Simulation summary

According to B3LYP-D4/C-PCM with no outer waters, aqueous [Pt(CH2N5)(OH)(H2O)2] (square planar, singlet, ligand bound by 1 ring N; ligand, in any protonation state: 5-aminotetrazolate) has a length of the O–H bond to the most positive H atom of 0.974 angstrom, a zero-point energy correction of 310.1 kJ/mol and a coordination number of platinum of 4.

According to B3LYP-D4/C-PCM with no outer waters, [VO(NH3)(OH)(H2O)3]⁺ dissolved in water (distorted octahedron, spin multiplicity 2) has a length of the O–H bond to the most positive H atom of 0.971 angstrom, a zero-point energy correction of 339.3 kJ/mol and a coordination number of vanadium of 6.

At the B3LYP-D4/C-PCM with no outer waters level, [Ba(C4H4O6)(H2O)6] in water (distorted tricapped trigonal prismatic, singlet, ligand bound by 2 alcohol OH and 1 carboxyl O, protonated at coordinated alcohol O ×2; ligand, in any protonation state: L-tartrate) shows a length of the O–H bond to the most positive H atom of 0.970 angstrom, a zero-point energy correction of 604.5 kJ/mol and a coordination number of barium of 9.

According to B3LYP-D4/C-PCM with no outer waters, aqueous [Fe(C5H8NO4)(OH)(H2O)3]⁺ (octahedral, sextet, ligand bound by 1 amine N and 1 carboxyl O, protonated at carboxyl O; ligand, in any protonation state: L-glutamate) has a length of the O–H bond to the most positive H atom of 0.972 angstrom, a zero-point energy correction of 602.5 kJ/mol and a coordination number of iron of 6.

At the B3LYP-D4/C-PCM with no outer waters level, [Pd(C5H7O2)(OH)(H2O)] in water (square planar, singlet, ligand bound by 2 carbonyl O; ligand, in any protonation state: acetylacetonate) shows a length of the O–H bond to the most positive H atom of 0.973 angstrom, a zero-point energy correction of 394.0 kJ/mol and a coordination number of palladium of 4.

At the B3LYP-D4/C-PCM with no outer waters level, [In(C5H8NO2)(H2O)4]²⁺ in aqueous solution (octahedral, singlet, ligand bound by 1 amine N and 1 carboxyl O; ligand, in any protonation state: L-prolinate) shows a length of the O–H bond to the most positive H atom of 0.974 angstrom, a zero-point energy correction of 615.1 kJ/mol and a coordination number of indium of 6.